Compound  Space group  Case  Method  Remark  Result
bulk solid CoCl₂  R-3m  etch reaction CoCl2(s) + Hhfac(g) → CoCl(hfac)(g) + HCl(g)  HSE06-D3(BJ)//r²SCAN+rVV10  only r2SCAN+rVV10 has a lab check's verdict  ΔE_overall per atom removed 2.08 eV
reaction of aqueous HF₂⁻ with the arsenic-doped oxide model cluster SiF₃-OAs(OH)₂ that breaks the Si–O bond  -  with 3 extra explicit water molecules and 1 M etchant, via an associative route  ωB97M-V/C-PCM//B3LYP-D4  this method missed its lab check  Gibbs energy ΔG at 25 °C of the third intermediate (an adduct) referenced to infinitely separated reactants -27.2 kJ/mol; Gibbs energy of the fourth transition state relative to the separated reactants (Si-F forms and H transfer, 25 °C) -8.9 kJ/mol; free energy ΔG of the fourth reaction intermediate referenced to infinitely separated reactants (adduct, 25 °C) -27.5 kJ/mol; G_rel of the 5th intermediate (adduct, T = 25 °C, referenced to separated reactants) -45.9 kJ/mol; free-energy change at 25 °C on going from the separated reactants to the sixth transition state (cleavage of the Si-O bond) -23.3 kJ/mol; relative Gibbs energy of the post-reaction complex (25 °C, separated reactants as zero) -50.5 kJ/mol
isolated W atom on a suspended pristine 1H-MoTe₂ monolayer  -  at the lowest-energy site  r²SCAN+rVV10  -  d⊥ from the sheet mid-plane 0.00 angstrom; q_Bader(W) 0.63 e; site-projected moment of W (Hirshfeld scheme) 0.00 μB; M_tot 0 μB; d_min(W–Mo) 2.60 angstrom; d_min(W–Te) 2.70 angstrom
InGaZnO4  P2/m  interstitial H, Ga and Zn ordered in rows, charge +1, C1 but nearly Cs symmetry, local vibrational mode: the highest of 3, mainly a stretch of O-H  DFT-r2SCAN  -  fraction of the mode's kinetic energy localized on the defect's H atom 0.95; modal KE fraction (O neighbour, 0.97 Å from defect H) 0.05
HCHO adsorbed on Ir(211)  -  -  RPBE//rev-vdW-DF2  the same calculation in rev-vdW-DF2 missed its lab check  adsorption energy, with more negative values meaning stronger binding -1.19 eV; E_form (ref. CH₄(g), H₂O(g), H₂(g)) 1.18 eV
dissociative ionization of gas-phase MoH₂F by electron impact to give MoHF⁺ + H + 2e⁻  -  -  r²SCAN-D4//ωB97X-D3(BJ)  not checked against measurements  0 K thermochemical threshold energy 11.27 eV
Cu atom inserted into amorphous SiO₂  -  in charge state +2, EF = (E_VBM + E_CBM)/2, averaged over the most favourable site per cell  DFT-r2SCAN  not checked against measurements; a learned potential made the glass  formation energy in the Cu-rich limit (bulk Cu reference) 4.97 eV; solution energy relative to a free Cu atom 1.07 eV
InGaZnO4 (R3m) with Ge on 11.1% of the Zn sites (1.4×10²¹ cm⁻³)  -  crystal with Ga and Zn in separate layers, periodic array of neutral dopants, at the undoped r2SCAN lattice, no spin-orbit coupling  HSE06 on r²SCAN geometries  not checked against measurements  ΔEV on doping (host-core aligned) -0.156 eV; band-unfolding weight of the VBM state 64 %; Ge share of the VB edge 0.1 %; host-core-aligned shift of the conduction band minimum (CBM) with doping -0.412 eV; fraction of spectral weight preserved at the conduction band edge 97 %; proportion of the CBM wavefunction residing on Ge 2.4 %
interstitial vanadium inside the layer in free-standing monolayer 2H-WSe2  -  -  r²SCAN+rVV10  the same atoms are lower as another defect; not checked against measurements  neutral-state formation energy with body-centred cubic vanadium as the reference phase 3.32 eV
Al2O3 on As-terminated In0.5Ga0.5As(001)  -  Al atom (bonded to 5 O at 1.74 to 2.19 Å; 3.9 Å into the amorphous Al2O3 from the interface) in a stack  DFT-HSE06  one small model of the interface; the alloy is an ordered stand-in  IAO partial charge on Al in the ground state 1.35 e
bare tungsten(110)  -  reaction Mo(PhEt)2 → C16H19Mo* + H* (by C-H scission; Mo(PhEt)2 = bis(ethylbenzene)molybdenum) at a full inhibitor layer of ethanol (bound by EtOH → C2H5O* + ½ H2; 6.7 per nm²), less one molecule per cell,, in-plane cell area 1.48 nm²  rev-vdW-DF2//r²SCAN+rVV10  not checked against measurements; an unconfirmed saddle; the inhibitors move aside, over an unknown barrier; the reference layer relaxed to a lower form  ΔE‡ relative to the separated reactants 1.14 eV; activation energy Ea referenced to the adsorbed state 1.55 eV; ΔETS = ETS(with inhibitor) − ETS(without inhibitor), best site on each surface 4.38 eV
bare ruthenium(0001)  -  reaction CoCp(CO)2 → C7H4CoO2* + H* (by C-H scission; CoCp(CO)2 = dicarbonyl(cyclopentadienyl)cobalt) at a full inhibitor layer of acetylacetone (enol) (bound by Hacac → C5H7O2* + ½ H2; 2.5 per nm²), surface cell area 1.57 nm², p = 10 Pa  transition-state theory on r²SCAN+rVV10  not checked against measurements; the inhibitors move aside, over an unknown barrier; with estimated vibrations  Arrhenius activation energy at 250 °C, relative to the adsorbed state 0.79 eV; lg(A/s⁻¹) for the forward reaction of the adsorbed reactant, T = 250 °C 11.6; log10(k/s⁻¹) from the adsorbed state at 250 °C 4.0; log10 of the reverse rate constant in s⁻¹ at 250 °C 8.7; log10 of the reaction probability per surface collision at 250 °C -7.1
gaseous IrCl2(OH)  -  name: dichloro(hydroxo)iridium  PBE0-D3(BJ)//ωB97X-D3(BJ)  not checked against measurements; a ground state's spin is unsure  first vertical ionization energy 9.12 eV; adiabatic ionization potential 9.01 eV; vertical electron affinity 2.07 eV; EA_adiab 2.84 eV
Si-I  -  Sb on a lattice site paired with a N interstitial defect (Sb(Si)–Nᵢ), charge +1, spin 1/2, about Cs symmetry, nucleus: Si with 1 N at 1.77 Å and 3 Si at 2.33 to 2.44 Å, 3.04 Å from the atom with the most spin  r²SCAN on HSE06 geometries  sensitive to the k-mesh  Voronoi spin population of the atom 0.018 electrons
dissociation of an isolated Mo(allyl) molecule into atomic molybdenum and an allyl radical  -  -  r²SCAN-D4//ωB97X-D3(BJ)  not checked against measurements  BDE at 0 K 1.58 eV
amorphous In-Ga-Zn oxide (In:Ga:Zn = 2:1:1)  -  O atom (bonded to 2 In and 1 Ga; 3.19 Å from the defect) at interstitial H (charge -1; as H on metal; nearest metals In at 1.9 Å, In at 2.0 Å, Ga at 3.2 Å, Ga at 3.3 Å and In at 3.3 Å)  DFT-r2SCAN  such values missed their lab check; a learned potential made the glass; usually not the lowest form at this charge  oxygen-17 quadrupolar coupling C_Q 6.00 MHz; EFG asymmetry parameter η 0.53
gas-phase dissociative ionization e⁻ + ZrCpH → ZrCp + H⁺ + 2 e⁻  -  -  ωB97M-V//ωB97X-D3(BJ)  not checked against measurements; a ground state's spin is unsure  0 K thermochemical threshold energy 16.70 eV
reaction Pt(CH3)2(CO)2(g) + SiH4(g) → PtSi(s) + 2 CO(g) + 2 H2(g) + 2 CH3(g)  -  -  r²SCAN+rVV10//rev-vdW-DF2  this method missed its lab check, putting depositions too far uphill  ΔE_elec of reaction 2.28 eV; free energy of reaction, ΔGr, at 200 °C and a partial pressure of 1 bar for each gas -0.55 eV; free energy of reaction, ΔGr, at 300 °C and a partial pressure of 1 bar for each gas -1.06 eV; free energy of reaction, ΔGr, at 400 °C and a partial pressure of 1 bar for each gas -1.57 eV
gaseous AlCl3(NHMe2)  -  name: trichloro(dimethylamine)aluminium  ωB97M-V//ωB97X-D3(BJ)  not checked against measurements; the ion is at best metastable; a dipole-bound anion wouldn't show in this basis  EA_adiab -0.37 eV
P63mc 4H-SiC with 1.56% substitution of Si by Ga (7.6×10²⁰ cm⁻³)  -  charge-neutral periodic doping, hexagonal site bonded to 4 carbon atoms, cell fixed to the undoped r2SCAN lattice, dopant site symmetry 3m, no spin-orbit interaction  LAK on r²SCAN geometries  the same calculation in HSE06 missed its lab check; another form is close in energy, and other methods may prefer it  hole optical effective mass 1.18 m₀; bare plasma energy 0.938 eV
AlH(CH3)2 adsorbed on Al/Sc-terminated Al3Sc(111) precovered with 16.4 Al per nm²  -  1.16 nm² cell  rev-vdW-DF2  the surface itself rearranges; the layer rearranges into a lower form than its reference; an adsorbed state may be short-lived  shortest Al(adsorbate)–Al(surface) bond length 2.68 angstrom; minimum adsorbate–surface H–Al distance 1.69 angstrom; adsorbate Al–C bond length 1.97 angstrom; adsorbate Al–H bond length 1.82 angstrom
hexagonal Zr₂NiAs₂  P6₃/mmc  geometry optimized at the r²SCAN level  DFT-r2SCAN  -  areal ballistic conductance for transport normal to the (0001) plane 0.163 ×10¹⁵ S/m²; areal ballistic conductance for transport normal to the (101̄0) plane 0.163 ×10¹⁵ S/m²; areal ballistic conductance for transport normal to the (112̄0) plane 0.160 ×10¹⁵ S/m²; areal ballistic conductance for transport normal to the (101̄1) plane 0.164 ×10¹⁵ S/m²
polar orthorhombic Hf₀.₅Zr₀.₅O₂ (space group Pca2_1) with 12.5% of the cations replaced by Ga and 12.5% by Ta  -  0 GPa, Hf₁₂Zr₁₂Ga₄Ta₄O₆₄ quasirandom supercell, single configuration, single domain, 1-axis on the long axis, 3-axis on the polarization vector as defined from cubic fluorite  DFT-PBEsol  not checked against measurements; functionals disagree widely  e33 piezoelectric coefficient -1.90 C/m²
dissociation of an isolated MnH(CO)₅ molecule into Mn(CO)₅ and H⁻ upon capture of a free electron  -  -  ωB97M-V//ωB97X-D3(BJ)  not checked against measurements  0 K thermochemical threshold energy 2.12 eV